Task: estimate the GGA-PBE result for Al3SbP2 [Cc] (remark: doubtful).
Answer: orientationally averaged effective hole mass (harmonic average) 0.470 m_0

Task: estimate the r2SCAN meta-GGA result for MgSnO2 [P42mc].
Answer: ρ_calc 4.090 g/cc, average nearest-neighbour interatomic distance 2.041 Å and a-axis length 5.475 Å